Calculated properties

| Formula | System | Theory | Remark | Result |
|---|---|---|---|---|
| bare TiN(100) | C atom (bonded to 2 H and 2 C; one of 2 alike) of intact adsorbed trimethyl(pyrrolidino)silane, coverage 0.86 per nm² | r2SCAN ΔSCF on r2SCAN+rVV10 geometries | not checked against measurements; the hole is probably overscreened in this small cell | core-level C 1s binding-energy shift (relative to C bonded to 2 H and 2 C in gaseous SiMe3(NC4H8), after adding the adsorbate-free surface's work function) -1.14 eV; final-state (screening) part of the C 1s shift (relative to C bonded to 2 H and 2 C in gaseous SiMe3(NC4H8), after adding the adsorbate-free surface's work function) -1.88 eV |
| the reaction NH3* → NH2* + H* on Ru(0001) precovered with 1.9 chd per nm² | 1.59 nm² cell, chd: 1,3-cyclohexadiene | harmonic transition-state theory on r2SCAN+rVV10//rev-vdW-DF2 | the same calculation in rev-vdW-DF2 missed its lab check on clean surfaces' barriers; any barrier to entering the layer is left out | log10 of the reaction probability per collision from the gas (300 °C, if the layer doesn't block it) -4.3 |